DFT results

When TaMnCoAl intermetallic (space group F-43m) (under uniaxial strain of +1.5% in the [110] direction, other dimensions fixed) is calculated with PW91, the energy relative to the unstrained cell is 3.226 meV/atom and the uniaxial stress, positive in tension is 5.362 GPa.
When Cd6GaBi intermetallic (space group R-3m) is calculated with PBE, the lattice constant a is 4.821 Å, the lattice constant c is 29.38 Å, the density is 8.030 g/cm³ and the mean distance to the nearest neighbour is 3.009 Å.
When AuIn5S8 (space group F-43m) is calculated with PET-MAD-S 1.6 (machine-learned potential), the shear modulus (Hill average) is 21.70 GPa, the Young's modulus (Hill average) is 59.22 GPa, the elastic constant C11 is 88.30 GPa, the elastic constant C12 is 65.35 GPa, the elastic constant C44 is 33.19 GPa and the Poisson's ratio (Hill average) is 0.365.
When CuSbSe2 (space group P3m1) is calculated with PBEsol, the density of states within about 0.2 eV of the Fermi level is 0.500 states/eV per atom and the mean Fermi velocity is 3.990 10⁵ m/s.
We ran PBEsol on Si6C5Ge (space group Cm) (under biaxial strain of -3% in the (010) plane) (remark: doubtful) and found that its density of states within about 0.4 eV of the Fermi level is 0.081 states/eV per atom and its energy relative to the unstrained cell is 31.30 meV/atom.
We ran AM05 on AlBN2 (space group P3m1) and found that its computed band gap is 4.0 eV.
When Ta3Ti2C5 (tantalum titanium carbide) (space group C2/m) is calculated with MS2, the density of states within about 0.2 eV of the Fermi level is 0.292 states/eV per atom.
We ran GFN1-xTB (tight binding) on SnSi7 (tin silicide) (space group Pmm2) (pressurized to 2 GPa) and found that its volume is 22 Å³ per atom.
We ran PBE+U on HgV2P2O10 (space group Fdd2) and found that its largest spin moment on one atom is 1.070 μB.
We ran vdW-DF-C09 on H2NiO2 (space group P-3m1) (under biaxial strain of +0.75% in the (0001) plane) and found that its lowest optical phonon at the zone centre (negative if imaginary) is 330.5 cm⁻¹.
We ran PBE on trigonal K3NaCr2O8 (uniaxially strained by -3% along [0001]) and found that its lowest optical phonon at the zone centre (negative if imaginary) is 26.45 cm⁻¹, its mean electronic relative permittivity is 2.750, its long-wavelength refractive index (mean over directions) is 1.658 and its birefringence (extraordinary less ordinary index) is 0.019. As measured, unstrained K3NaCr2O8 (P-3m1) has a refractive index of 1.736 (at 589 nm, greatest principal value).
We ran PET-OMAD-S (machine-learned potential) on TaNbV2O10 (tantalum niobium vanadium oxide) (space group Pm) (under biaxial strain of -1.2% in the (100) plane) and found that its volume is 13 Å³ per atom.